Calculations on C15H12CdN4O4 [P-1, No. 2] with r2SCAN+rVV10 yield an electron density-of-states effective mass of 11 m₀, an effective density of states in the conduction band at room temperature of 9.5e+20 per cm³, an energy separation to the next conduction band of 0.00 eV, an effective mass of a hole (m*h) of 22 m₀, an effective hole mass for density of states calculations of 11 m₀ and a NV (300 K) of 9.5e+20 per cm³.

With r2SCAN, we obtain for Zn2Ge2As3P [C2, No. 5] an electron density-of-states effective mass of 0.080 m₀, an effective density of states in the conduction band at room temperature of 5.7e+17 per cm³, an energy separation to the next conduction band of 0.51 eV, an effective mass of a hole (m*h) of 0.34 m₀, an effective hole mass for density of states calculations of 0.45 m₀ and a NV (300 K) of 7.5e+18 per cm³.

With r2SCAN, we obtain for CsHgHF6 [Cm, No. 8] an electron density-of-states effective mass of 13 m₀, an effective density of states in the conduction band at room temperature of 1.2e+21 per cm³, an energy separation to the next conduction band of 4.86 eV, an effective mass of a hole (m*h) of 1.9 m₀, an effective hole mass for density of states calculations of 8.7 m₀ and a NV (300 K) of 6.4e+20 per cm³.

With r2SCAN+rVV10, we obtain for RbUOS2 [P21/m] an electron density-of-states effective mass of 13 m₀, an effective density of states in the conduction band at room temperature of 1.2e+21 per cm³, a splitting between the lowest CB and the next like-spin CB of 0.04 eV, an effective hole mass for density of states calculations of 28 m₀, a NV (300 K) of 3.8e+21 per cm³ and an energy separation to the next valence band of the same spin of 0.04 eV.

Calculations on MnPS3 [R-3] with r2SCAN+rVV10 yield an electron density-of-states effective mass of 4.8 m₀, an effective density of states in the conduction band at room temperature of 2.7e+20 per cm³, a splitting between the lowest CB and the next like-spin CB of 0.46 eV, an effective mass of a hole (m*h) of 3.9 m₀, an effective hole mass for density of states calculations of 11 m₀ and a NV (300 K) of 9.7e+20 per cm³.

Calculations on Cs2CdSnO4 [I-4, No. 82] with r2SCAN yield an electron density-of-states effective mass of 0.37 m₀, an effective density of states in the conduction band at room temperature of 5.7e+18 per cm³, an energy separation to the next conduction band of 3.10 eV, an effective mass of a hole (m*h) of 4.4 m₀, an effective hole mass for density of states calculations of 5.5 m₀ and a NV (300 K) of 3.3e+20 per cm³.

With r2SCAN+rVV10, we obtain for C5H11NO [Fdd2] an electron density-of-states effective mass of 3.5 m₀, an effective density of states in the conduction band at room temperature of 1.7e+20 per cm³, an energy separation to the next conduction band of 0.00 eV, an effective mass of a hole (m*h) of 3.4 m₀, an effective hole mass for density of states calculations of 3.2 m₀ and a NV (300 K) of 1.5e+20 per cm³.

Calculations on Tm2H2BrCl3 [P3m1, No. 156] with r2SCAN+rVV10 yield an electron density-of-states effective mass of 1.5 m₀, an effective density of states in the conduction band at room temperature of 4.5e+19 per cm³, an energy separation to the next conduction band of 0.11 eV, an effective mass of a hole (m*h) of 2.2 m₀, an effective hole mass for density of states calculations of 3.8 m₀ and a NV (300 K) of 1.8e+20 per cm³.

With r2SCAN, we obtain for Tl2RhF5 [C2/c, No. 15] an electron density-of-states effective mass of 6.9 m₀, an effective density of states in the conduction band at room temperature of 4.5e+20 per cm³, an energy separation to the next conduction band of 0.95 eV, an effective mass of a hole (m*h) of 3.2 m₀, an effective hole mass for density of states calculations of 3.4 m₀ and a NV (300 K) of 1.5e+20 per cm³.

With r2SCAN, we obtain for NaAl(PO4)F [C2/c, No. 15] an electron density-of-states effective mass of 0.48 m₀, an effective density of states in the conduction band at room temperature of 8.4e+18 per cm³, an energy separation to the next conduction band of 2.81 eV, an effective mass of a hole (m*h) of 3.7 m₀, an effective hole mass for density of states calculations of 3.8 m₀ and a NV (300 K) of 1.9e+20 per cm³.

Calculations on BaLu2Se4 [Pnma] with r2SCAN+rVV10 yield an electron density-of-states effective mass of 0.51 m₀, an effective density of states in the conduction band at room temperature of 9e+18 per cm³, an energy separation to the next conduction band of 0.30 eV, an effective mass of a hole (m*h) of 0.66 m₀, an effective hole mass for density of states calculations of 0.99 m₀ and a NV (300 K) of 2.5e+19 per cm³.

With r2SCAN+rVV10, we obtain for C14H16O [P-1] an electron density-of-states effective mass of 7.8 m₀, an effective density of states in the conduction band at room temperature of 5.5e+20 per cm³, an energy separation to the next conduction band of 0.18 eV, an effective mass of a hole (m*h) of 9.8 m₀, an effective hole mass for density of states calculations of 12 m₀ and a NV (300 K) of 1e+21 per cm³.

With r2SCAN, we obtain for SrBiO2(NO3) [Cm] an electron density-of-states effective mass of 4.0 m₀, an effective density of states in the conduction band at room temperature of 2e+20 per cm³, an energy separation to the next conduction band of 0.14 eV, an effective mass of a hole (m*h) of 2.3 m₀, an effective hole mass for density of states calculations of 2.3 m₀ and a NV (300 K) of 8.8e+19 per cm³.

Calculations on Rb2LaUTe4 [P2/m, No. 10] with r2SCAN+rVV10 yield an electron density-of-states effective mass of 0.50 m₀, an effective density of states in the conduction band at room temperature of 8.8e+18 per cm³, a splitting between the lowest CB and the next like-spin CB of 0.02 eV, an E_CBM(opposite spin) − E_CBM of 0.21 eV, an effective mass of a hole (m*h) of 4.6 m₀ and an effective hole mass for density of states calculations of 3.0 m₀.

Calculations on KSb(SO4)2 [P21/c] with r2SCAN yield an electron density-of-states effective mass of 6.7 m₀, an effective density of states in the conduction band at room temperature of 4.3e+20 per cm³, an energy separation to the next conduction band of 0.00 eV, an effective mass of a hole (m*h) of 24 m₀, an effective hole mass for density of states calculations of 18 m₀ and a NV (300 K) of 1.9e+21 per cm³.

With r2SCAN, we obtain for ordered inverse spinel Zn2TiO4 an electron density-of-states effective mass of 1.9 m₀, an effective density of states in the conduction band at room temperature of 6.7e+19 per cm³, an energy separation to the next conduction band of 0.23 eV, an effective mass of a hole (m*h) of 2.2 m₀, an effective hole mass for density of states calculations of 6.5 m₀ and a NV (300 K) of 4.1e+20 per cm³.

With r2SCAN+U, we obtain for NaTiP2O7 [P21/c, No. 14] an electron density-of-states effective mass of 8.1 m₀, an effective density of states in the conduction band at room temperature of 5.8e+20 per cm³, a splitting between the lowest CB and the next like-spin CB of 0.00 eV, an E_CBM(opposite spin) − E_CBM of 0.64 eV, an effective mass of a hole (m*h) of 15 m₀ and an effective hole mass for density of states calculations of 10 m₀.

Calculations on cubic RbPbF3 with r2SCAN yield an electron density-of-states effective mass of 2.6 m₀, an effective density of states in the conduction band at room temperature of 1e+20 per cm³, an energy separation to the next conduction band of 0.00 eV, an effective mass of a hole (m*h) of 0.38 m₀, an effective hole mass for density of states calculations of 0.37 m₀ and a NV (300 K) of 5.5e+18 per cm³.

With r2SCAN+rVV10, we obtain for SbAs3Te6 [P21/m, No. 11] an electron density-of-states effective mass of 0.42 m₀, an effective density of states in the conduction band at room temperature of 6.9e+18 per cm³, an energy separation to the next conduction band of 0.19 eV, an effective mass of a hole (m*h) of 0.47 m₀, an effective hole mass for density of states calculations of 0.93 m₀ and a NV (300 K) of 2.2e+19 per cm³.

With r2SCAN+rVV10, we obtain for (N2H6)Br2·2H2O [P21/c, No. 14] an electron density-of-states effective mass of 0.66 m₀, an effective density of states in the conduction band at room temperature of 1.3e+19 per cm³, an energy separation to the next conduction band of 1.42 eV, an effective mass of a hole (m*h) of 9.7 m₀, an effective hole mass for density of states calculations of 12 m₀ and a NV (300 K) of 1.1e+21 per cm³.

Calculations on Ca3MoN4 [Pnma] with r2SCAN yield an electron density-of-states effective mass of 1.1 m₀, an effective density of states in the conduction band at room temperature of 3e+19 per cm³, an energy separation to the next conduction band of 0.29 eV, an effective mass of a hole (m*h) of 2.2 m₀, an effective hole mass for density of states calculations of 4.8 m₀ and a NV (300 K) of 2.6e+20 per cm³.

With r2SCAN+rVV10, we obtain for RbPb2PuCl8 [Pmmm, No. 47] an electron density-of-states effective mass of 12 m₀, an effective density of states in the conduction band at room temperature of 1e+21 per cm³, a splitting between the lowest CB and the next like-spin CB of 0.03 eV, an E_CBM(opposite spin) − E_CBM of 1.25 eV, an effective mass of a hole (m*h) of 9.5 m₀ and an effective hole mass for density of states calculations of 6.2 m₀.

Calculations on Fe2Te4O11 [P21/c, No. 14] with r2SCAN+U yield an electron density-of-states effective mass of 21 m₀, an effective density of states in the conduction band at room temperature of 2.4e+21 per cm³, a splitting between the lowest CB and the next like-spin CB of 0.00 eV, an effective mass of a hole (m*h) of 3.1 m₀, an effective hole mass for density of states calculations of 7.0 m₀ and a NV (300 K) of 4.7e+20 per cm³.

Calculations on C12H8Cl2N2 [P21/c, No. 14] with r2SCAN+rVV10 yield an electron density-of-states effective mass of 9.2 m₀, an effective density of states in the conduction band at room temperature of 7e+20 per cm³, an energy separation to the next conduction band of 0.00 eV, an effective hole mass for density of states calculations of 26 m₀, a NV (300 K) of 3.2e+21 per cm³ and an energy separation between the two highest valence bands of 0.00 eV.